niobium(110) [Im-3m]/BST50(100) [I4mm] [perovskite (110)]
functional: r²SCAN+rVV10
remark: this method failed a lab check: work of separation
W_sep: 2.14 J/m2

silver(100) [Fm-3m]/Sr3Ti2O7(001) [I4/mmm]
functional: r²SCAN+rVV10
remark: this method failed a lab check: work of separation
W_sep: 0.692 J/m2

I4/mmm MoSi2(001) on Ia-3 Mg3P2(110)
functional: r²SCAN+rVV10
remark: this method failed a lab check: work of separation
W_sep: 1.39 J/m2

Fm-3m Al(110) on F-43m AlP(110)
functional: r²SCAN+rVV10
remark: this method failed a lab check: work of separation
W_sep: 1.09 J/m2